Simulation summary

PBE0-D3(BJ)/SMD//B3LYP-D4 predicts that the aqueous cleavage of the Si-Si bond of SiH2(OH)-SiH2PH2 (a cluster model of phosphorus-doped silicon) by HF2⁻ (3 added explicit waters, c(etchant) = 1 mol/L, along the associative path) (remark: this method missed its lab check) has a maximum Gibbs energy rise from the reactants or any minimum to a later transition state at 25 °C of 68.6 kJ/mol and a decadic logarithm of the Eyring–Polanyi rate per bond in s⁻¹ at 25 °C with etchant at 1 mol dm⁻³ of 0.8. DFT (r2SCAN) gives an O atom (bonded to 3 In and 1 Zn; 3.01 Å from the defect) at an O vacancy (charge +2; the missing O was bonded to 1 Ga and 2 Zn; nearest metals Zn at 1.9 Å, Zn at 2.1 Å, Ga at 2.6 Å, Ga at 3.1 Å and Zn at 3.2 Å) in a-InGaZnO (In:Ga:Zn = 1:1:2) (remark: not checked against measurements; a learned potential made the glass; without the cell's charged background, about 0.2 eV higher per unit of positive charge; with the core hole its sign may differ) an initial-state O 1s core-level binding energy shift relative to the O average in the defect-free film of -0.06 eV and a ΔE_B(O 1s, initial state) with respect to the same site in the defect-free cell of 0.42 eV. r2SCAN+rVV10//rev-vdW-DF2 gives the elementary step CH* -> C* + H* on the Ir(211) surface (remark: the same calculation in rev-vdW-DF2 missed its lab check) an energy barrier for the surface reaction from the adsorbed initial state of 0.89 eV. transition-state theory on optB88-vdW//r2SCAN+rVV10 predicts that the reaction Mo(CO)6 → Mo(CO)5* + CO at a full inhibitor layer of butanoic acid (bound by nPrCOOH + NH2* → C4H7O2* + NH3; 4.3 per nm²) on amorphous Si₃N₄ with surface densities of 4.3 NH₂ and 4.3 NH per nm² (in-plane cell area 1.16 nm², pressure of the gas 10 Pa) (remark: not checked against measurements; its edge-sharing tetrahedra may be unusually reactive; one patch of a glass that a learned potential made; the slab has a lower form; with estimated vibrations) has a log₁₀ of the net reaction rate per surface site (s⁻¹) at 150 °C, side reactions ignored of -22.5, a log₁₀ of the net reaction rate per surface site (s⁻¹) at 250 °C, side reactions ignored of -18.2 and a log₁₀ of the net reaction rate per surface site (s⁻¹) at 350 °C, side reactions ignored of -15.3. scalar-relativistic r2SCAN predicts that a free pair of neutral molybdenum and antimony atoms (lowest state found, V(r)/(Z_1Z_2e²/4πε_0r)) (remark: not checked against measurements) has a screening function of the repulsive pair potential at 2.4 Å of -0.000146. r2SCAN+rVV10 gives a surface Mg atom (bonded to 5 O, and to Cl of the adsorbate; 0.1 Å above the adsorbate-free surface's top heavy atom; one of 4 alike) beside intact adsorbed TiCl4 on bare MgO(100) (coverage 0.71 per nm²) (remark: a bond of the surface opens) a smallest bond length d(Mg–O) of 1.99 Å, a max. Mg-O bond distance of 2.31 Å and a r(Mg_surf–Cl_ads) of 2.65 Å. r2SCAN+rVV10 predicts that a vacuum-separated HfO₂ (011) slab containing 8 cation planes and constructed from the non-centrosymmetric orthorhombic structure (space group Pca2_1) (polarized along c, with F⁻ adsorbates on the positive surface and fluorine substituted for oxygen on the negative, each at a coverage of 2 per 37 Å²) (remark: not checked against measurements; it may have no barrier to the lower form; only metastable) has an ECN of cation layer 7 from the P+ surface of 6.5 and an ECN of cation layer 8 from the P+ surface of 4.8. transition-state theory on HSE06-D3(BJ)//r2SCAN+rVV10 predicts that the etch step (*Si)SiH2(OH) + HF(g) + H2O(g) → *SiH + H2O(g) + SiH2F(OH)(g) (HF breaking the last Si-Si back bond, with H2O as the proton's relay) on Si(111), with one H on each top Si atom (1.15 nm² cell) (remark: r2SCAN+rVV10 missed its lab check on barriers) has a log10 k_ads→TS (s⁻¹) at 25 °C, adsorbed state as reactant of -11.3, a log10 k_ads→TS (s⁻¹) at 250 °C, adsorbed state as reactant of -1.9 and a log10 k_ads→TS (s⁻¹) at 600 °C, adsorbed state as reactant of 3.1. RPBE-D3(0) on r2SCAN+rVV10 geometries predicts that a single CO molecule on a free-standing nanoporous h-BN monolayer (one N and its three nearest neighbours removed, 6 pore-edge atoms substituted by O) (remark: r2SCAN+rVV10 missed its lab check on the few such cases measured; partly strain, at r2SCAN+rVV10's lattice constant) has a ΔE (free gas → permeation TS) of 0.94 eV and an activation energy for permeation from the physisorbed state of 1.09 eV. rev-vdW-DF2//r2SCAN+rVV10 predicts that the reaction Al* + NbCl5(g) → [1 Nb in Al's place, with 2 Cl adsorbed]* + AlCl3(g) at a top Al atom (originally bonded to 3 O) on bare amorphous Al2O3 (1.11 nm² cell) (remark: not checked against measurements; one patch of a glass that a learned potential made) has a conversion-step reaction energy (negative = exothermic) of -1.59 eV. rev-vdW-DF2//r2SCAN+rVV10 predicts that the reaction O-H* + WF6 → O-WF5* + HF (first ligand exchange) on a-SiO₂ at a surface coverage of 4.1 OH/nm² (calculated in a cell of 1.45 square nanometers) (remark: r2SCAN+rVV10 missed its lab check on barriers; one patch of a glass that a learned potential made) has an activation energy from the adsorbed state of 0.63 eV, an energy of the transition state with respect to the infinitely separated reactants of 0.17 eV, a reverse barrier from the adsorbed products of 0.45 eV and an overall activation energy (maximum energy increase from any state to any later state, including desorption) of 0.66 eV. scalar-relativistic PBE0 predicts that a free pair of neutral magnesium and gold atoms (most stable electronic state found, E = 0 for the dissociated atoms) (remark: not checked against measurements) has an E_int at R = 1.2 Å of 48.52 eV, an E_int at R = 1.3 Å of 31.13 eV, an E_int at R = 1.4 Å of 19.89 eV, an E_int at R = 1.5 Å of 12.52 eV, an E_int at R = 1.6 Å of 7.620 eV and an E_int at R = 1.8 Å of 2.113 eV. r2SCAN+rVV10 predicts that an unsupported 8-cation-layer ZrO₂ (110) slab cleaved from the monoclinic P21/c phase (3 added O (peroxo) per side per 39 Å² cell) (remark: not checked against measurements; the k-mesh can miss a band edge) has an EA (bulk band edge, mean of both faces) of 3.74 eV. rev-vdW-DF2 predicts that the reaction MoHCp(CO)2* → MoCp(CO)2* + H* on Mo(110) (remark: this method missed its lab check) has an energy barrier for the surface reaction from the adsorbed initial state of 0.06 eV. hybrid DFT (HSE06) gives a vacancy of S beside a vacancy of S across the layer in free-standing monolayer 2H-MoS2 a stable charge state at midgap Fermi level of 0.00 e, a stable charge state, max. of 0.00 e and a stable charge state, min. of -1 e. RPBE//rev-vdW-DF2 predicts that *SiH₃Cl → *SiH₂Cl + *H on Mo₅Si₃(110) (Si-terminated) (remark: the barrier may be too low, as DFT didn't follow the whole path; it probably has a faster way to split) has an energy barrier for the surface reaction from the adsorbed initial state of 0.01 eV and a transition-state energy relative to the gas-phase reactant of -0.55 eV. PBEsol with a finer k-mesh on r2SCAN+rVV10 geometries gives (001)-oriented polar orthorhombic Hf₀.₅Zr₀.₅O₂ (space group Pca2_1) between short-circuited (0001)-oriented ruthenium electrodes (cation-ordered monodomain film of 8 cation layers, hcp Ru electrodes strained to the film lattice, sharp interfaces, P relative to cubic fluorite) (remark: the same calculation in r2SCAN+rVV10 missed its lab check; the electrode is strained by up to 5.9%; includes any change in the interface's bonding) a ΔΦ_B for electrons (P away from electrode − P toward electrode) of -0.19 eV. rev-vdW-DF2 predicts that the surface reaction Al(N(CH₃)₂)(acac)(ads) → Al(N(CH₃)₂)(ads) + acac(ads) on CoAl(110) with Al/Co termination (acac: acetylacetonate) (remark: this method missed its lab check; DFT didn't follow the whole path) has an energy barrier for the surface reaction from the adsorbed initial state of 0.97 eV. transition-state theory on r2SCAN+rVV10 predicts that one hydrogen atom on suspended graphene containing a single carbon vacancy (remark: not checked against measurements; only between two bound sites, not for getting free; leaving the opening costs more; rough, by a factor of ten or more; no tunnelling) has a lg(k_cross/s⁻¹) for the barrier through the sheet (from the landing site, 25 °C) of 4.2, a log10 of the prefactor for crossing the barrier through the sheet in s⁻¹ (from where it lands, 25 °C) of 13.2, a lg(k_cross/s⁻¹) for the barrier through the sheet (from the landing site, 400 °C) of 9.3 and a log10 of the prefactor for crossing the barrier through the sheet in s⁻¹ (from where it lands, 400 °C) of 13.2. DFT (r2SCAN) gives an In atom (bonded to 5 O; 3.99 Å from the defect) at an O vacancy holding one H (charge -1; as H on metal; the missing O was bonded to 3 In and 1 Zn; nearest metals Zn at 1.8 Å, In at 1.8 Å, In at 2.2 Å, Zn at 2.9 Å and In at 3.2 Å) in amorphous In-Zn oxide (In:Zn = 2:1) (remark: not checked against measurements; a learned potential made the glass; it may ionize in a larger cell; metals trap two of the electrons, and in HSE06 such forms are almost never as stable as charge +1; without the cell's charged background, about 0.2 eV higher per unit of positive charge; with the core hole its sign may differ) an initial-state In 1s core-level binding energy shift relative to the In average in the defect-free film of -0.16 eV and a ΔE_B(In 1s, initial state) with respect to the same site in the defect-free cell of 0.09 eV. r2SCAN+rVV10 gives polar orthorhombic (Pca21) HfO₂ with La on 12.5% of the cation sites and compensating vacancies on 3.12% of the O sites (biaxially strained (0%) (001) film, one Hf₂₈La₄O₆₂ special quasi-random supercell, monodomain state, direction 1 the long axis and direction 3 the polar axis, with P measured from fluorite) (remark: not checked against measurements) an elastic modulus C44 of 78 GPa, an elastic modulus C55 of 66 GPa and an elastic modulus C66 of 86 GPa. binary-encounter-Bethe (BEB) theory on Hartree-Fock orbitals with an ωB97M-V threshold predicts that gaseous Sn(OMe)4 (name: tetramethoxotin) (remark: not checked against measurements) has an electron-impact ionisation rate coefficient for Maxwellian electrons at kT = 2 eV of 3.2e-16 m³/s, an electron-impact ionisation rate coefficient for Maxwellian electrons at kT = 3 eV of 2.9e-15 m³/s, an electron-impact ionisation rate coefficient for Maxwellian electrons at kT = 5 eV of 2.1e-14 m³/s and an electron-impact ionisation rate coefficient for Maxwellian electrons at kT = 10 eV of 1.2e-13 m³/s. r2SCAN+rVV10 predicts that a bilayer of WSSe (Se-W-S from the bottom) on WSe2 with its upper layer shifted 5/6 of the cell's long diagonal from AbA AcA stacking (sites lettered from the bottom, anions in capitals, strained to a common lattice, AbA BaB is at 1/3) (remark: not checked against measurements) has a relative stacking energy (AbA BaB set to zero) of 49.74 meV per unit cell, a perpendicular distance between facing atomic planes of neighbouring layers of 3.650 Å and a Δφ (electrostatic potential in vacuum, above minus below) of -699.1 mV. DFT (r2SCAN) gives a neutral Al monovacancy in RuAl (ruthenium aluminide) (Pm3̄m) (remark: not checked against measurements; the vacancy wasn't relaxed in its final electronic state; the vacancy reconstructs) a formation energy with μ_Al = E_bulk(Al) of 3.77 eV.